Q: What does rev-vdW-DF2 give for W(CO)6* dissociation into W(CO)5* and CO* on W(110) (remark: this method puts whole depositions too far uphill)?
A: The reaction energy for separately adsorbed reactants and products is -5.83 eV.

Task: estimate the ωB97M-V//ωB97X-D3(BJ) result for the gas-phase DEA reaction GaBr2 + e⁻ → GaBr⁻ + Br (remark: not checked against measurements).
Answer: 0 K thermochemical threshold energy 1.14 eV

Task: estimate the scalar-relativistic PBE0 result for a pair of neutral Be and Ti atoms in vacuum (lowest state found, referenced to the free atoms) (remark: not checked against measurements).
Answer: interaction energy at a separation of 0.07 Å 11168.6 eV, interaction energy at a separation of 0.1 Å 6603.1 eV, interaction energy at a separation of 0.125 Å 4651.9 eV, interaction energy at a separation of 0.15 Å 3449.4 eV, interaction energy at a separation of 0.2 Å 2071.1 eV and interaction energy at a separation of 0.25 Å 1320.9 eV

Q: What does RPBE//rev-vdW-DF2 give for Mo(CH3C(O)CHC(CH2)O) adsorbed on Mo(111) (remark: the same calculation in rev-vdW-DF2 missed its lab check)?
A: The E_f (vs. Mo(s), CH4(g), H2O(g), H2(g)) is 5.13 eV.

Q: What does ωB97M-V//ωB97X-D3(BJ) give for the dissociation of InHBr⁻ into InH⁻ and Br in the gas phase (remark: not checked against measurements)?
A: The dissociation energy at 0 K is 4.12 eV.

Q: What does HSE06 on r2SCAN geometries give for an O atom (neighbours Ga at 1.84 Å (which has 5 O), In at 2.08 Å (6 O), In at 2.25 Å (6 O); 2.83 Å from the defect) at interstitial H (charge 0; as H on metal; nearest metals In at 2.1 Å, Ga at 2.7 Å, In at 2.8 Å, In at 3.2 Å and Ga at 3.2 Å) in indium gallium oxide (amorphous, 2 In per 1 Ga) (remark: a learned potential made the glass; the structure isn't a minimum in HSE06; this form is never the stable one in HSE06)?
A: The s-channel spin population in the atom's projector augmented-wave sphere is 0.002 electrons and the p-orbital spin population in the atom's PAW sphere is 0.033 electrons.

Q: What does optB88-vdW//rev-vdW-DF2 give for the loss of one N atom from adsorbed CH2N to the Al/Sc-terminated Al3Sc(111) surface, leaving CH2* and N* (remark: the same calculation in rev-vdW-DF2 missed its lab check)?
A: The transition-state energy relative to the adsorbed reactant is 1.06 eV.

Task: estimate the r2SCAN+rVV10//rev-vdW-DF2 result for the surface reaction CH3_ads → CH2_ads + H_ads on single-crystal Ir(211) (remark: not checked against measurements).
Answer: reaction energy for separately adsorbed reactants and products -0.48 eV

Q: What does HSEsol give for Y_Al in α-Al2O3 (space group R-3c) (lowest-energy structure taken separately for each charge) (remark: the supercell may bias an open shell's anisotropy; not checked against measurements)?
A: The dE_f/dε_∥ ((001) biaxial strain, tension positive, charge state +1, EF = E_VBM) is -326 meV/%, the minimum ∂E_form/∂ε over orientations, uniaxial tension along [100] with lateral relaxation, charge state +1, Fermi level at Ev is -143 meV/% and the formation energy change per unit tensile strain under [100] uniaxial stress, highest value over orientations, q = +1, EF at the valence band maximum is -90 meV/%.

Task: estimate the r2SCAN+rVV10 result for one HF molecule in amorphous SiC:H dielectric whose H atomic fraction is 42% (represented by Si40C44H60) (at the transition state in the bottleneck of one cell, centered 1.68 Å from the nearest atom of the unperturbed glass, shortest contact H···H 1.30 Å) (remark: the glass is a bond-switching model).
Answer: rigid-host harmonic ω_max of the guest 3410 1/cm, harmonic wavenumber ν̃ of the 2nd highest guest mode in a rigid glass matrix 560 1/cm, ω_harm of the guest (3rd highest mode, fixed host) 500 1/cm, 4th highest harmonic frequency from the guest-only partial Hessian 250 1/cm and 5th highest harmonic frequency from the guest-only partial Hessian 220 1/cm

Task: estimate the r2SCAN+rVV10 result for HfO2 with the monoclinic P21/c structure, Sc acceptors on 6.25% of the cation sublattice, O-site vacancies (1.56%) providing charge compensation (polar-phase (111) in-plane lattice, ε∥ = +3%, this phase in its lowest-energy epitaxial orientation, single quasirandom Hf30Sc2O63 supercell).
Answer: average transverse effective charge Z*T of Sc 3.89 e, average transverse effective charge Z*T of Hf 5.12 e and average transverse effective charge Z*T of O -2.56 e

Task: estimate the a collision-limit estimate on ωB97M(2)//PBE0-D3(BJ) result for the gas-phase reaction InH2I → InHI + H (remark: not checked against measurements).
Answer: upper-bound log10 k(p→∞) at 200 °C, with k in s⁻¹ -14.8, upper-bound log10 k(p→∞) at 300 °C, with k in s⁻¹ -9.3 and upper-bound log10 k(p→∞) at 400 °C, with k in s⁻¹ -5.4

Task: estimate the LAK result for Ru on Si's site in a stack of amorphous SiO2 between Ru(0001) electrodes with 1.1 more O per nm² (interface 1, 2.1 Å from the electrode's outer plane, site bound to 4 O, 10.5×10¹³ /cm²) (remark: one site in one model; includes another atom's leaving its site).
Answer: number of electrons transferred from the defect to the electrode (Bader) -0.94 and charge state of the Ru atom by Bader charge partitioning 0.89 e

Task: estimate the scalar-relativistic Hartree-Fock result for a pair of neutral Ni and Rb atoms in vacuum (lowest electronic state found, head-on collision, vs. center-of-mass energy) (remark: not checked against measurements).
Answer: distance of closest approach r0 at E = 3000 eV 0.4084 Å

Q: What does optB88-vdW//rev-vdW-DF2 give for SiClF3 on the Ni/Si-terminated NiSi(010) surface (b < a < c setting) (remark: the same calculation in rev-vdW-DF2 missed its lab check on binding energies)?
A: The Gibbs free energy change on adsorption (harmonic) at 200 °C and 10 Pa is 0.82 eV, the Gibbs free energy change on adsorption (harmonic) at 300 °C and 10 Pa is 1.04 eV and the Gibbs free energy change on adsorption (harmonic) at 400 °C and 10 Pa is 1.27 eV.

Q: What does RPBE on rescaled r2SCAN geometries give for an extra Cl atom in amorphous Ru50Ta50 (mean over cells, most stable site half filled in equilibrium with ideal Cl2 gas) (remark: not checked against measurements; a site's energy may be too low, if the glass itself settled; a learned potential made the glass)?
A: The log₁₀[p_gas(25 °C)/bar] is 49.7, the log₁₀[p_gas(100 °C)/bar] is 41.6 and the log₁₀[p_gas(400 °C)/bar] is 27.1.